With RPBE on rescaled r²SCAN geometries, we obtain for mode I cleavage on (011̄2) in elemental ruthenium (Ru) (space group P6₃/mmc) (interlayer spacing 0.53 Å at the cleavage plane) (remark: not checked against measurements) a relaxed work of separation (both faces together, in the 1×1 cell) of 5.69 J/m², a rigid work of separation (both faces together, unrelaxed) of 5.98 J/m² and a peak traction (in rigid separation, estimated at r2SCAN's peak opening) of 37.9 GPa.